Task: estimate the r2SCAN with HSE06 band edges result for the point defect Zn_{i} in minrecordite CaZn(CO3)2 (in the growth that favours it most) (remark: further charges may be stable).
Answer: formation energy with Fermi level in mid gap 3.79 eV

Q: What does r2SCAN with HSE06 band edges give for the point defect Li_{Zn} in spinel zinc indate (in the growth that favours it most) (remark: further charges may be stable)?
A: The formation energy with Fermi level in mid gap is 1.27 eV.

Task: estimate the r2SCAN with HSE06 band edges result for the point defect F_{O} in CoNbO4 in C2/m (site 4i at 0.14 0 0.03, in equilibrium with the phases into which the crystal would decompose) (remark: further charges may be stable).
Answer: formation energy with Fermi level in mid gap 0.53 eV

Task: estimate the r2SCAN+rVV10 with HSE06 band edges result for the point defect V_{Hf} in CdI2-type hafnium(IV) sulfide (in the growth that favours it most).
Answer: formation energy with Fermi level in mid gap 3.09 eV